AgBaSbSe3 (space group P21/m) by r²SCAN+rVV10 -> electron mass (along b) 0.14 m_e, electron mass (at 6° from a) 0.42 m_e, electron mass (at 6° from the normal to the ab plane) 8.0 m_e
NaFeI4 (space group I-4) by r²SCAN+U+rVV10 -> electron mass (in the ab plane) 26 m_e
Cl5Cs3Fe (space group I4/mcm) by r²SCAN+U+rVV10 -> electron mass (along c) 12 m_e
Ag2As2Cs3Na (space group Pm) by r²SCAN+rVV10 -> electron mass (along b) 0.30 m_e, electron mass (at 14° from [10−1]) 0.51 m_e, electron mass (at 14° from [101]) 0.73 m_e
F2FrLi (space group C2/c) by r2SCAN meta-GGA -> electron mass (along b) 0.41 m_e, electron mass (at 11° from [101]) 0.42 m_e, electron mass (at 6° from [10−1]) 0.43 m_e
Na2O10Te2U (space group C2/m) by r2SCAN meta-GGA -> electron mass (along b) 6.8 m_e
CsO6TlV2 (space group C2/c) by r2SCAN meta-GGA -> electron mass (along b) 5.0 m_e, electron mass (at 25° from a) 5.1 m_e, electron mass (at 25° from the normal to the ab plane) 6.5 m_e
Ag2Cl3K (space group Cmcm) by r²SCAN+rVV10 -> electron mass (along b) 0.36 m_e, electron mass (along a) 0.42 m_e, electron mass (along c) 0.45 m_e
Cs2TiP4O13 (space group P-1) by r2SCAN meta-GGA -> electron mass (along a) 3.5 m_e
monoclinic ClKO3 by r2SCAN meta-GGA -> electron mass (at 7° from the normal to the bc plane) 1.6 m_e, electron mass (along b) 2.0 m_e, electron mass (at 7° from c) 4.0 m_e
LiPbRbSe2 (space group C2/m) by r²SCAN+rVV10 -> electron mass (along b) 0.21 m_e, electron mass (at 26° from [101]) 0.45 m_e, electron mass (along [10−1]) 0.76 m_e
CsH5Si (space group Imma) by r2SCAN meta-GGA -> electron mass (along a) 0.36 m_e, electron mass (along b) 0.45 m_e, electron mass (along c) 0.63 m_e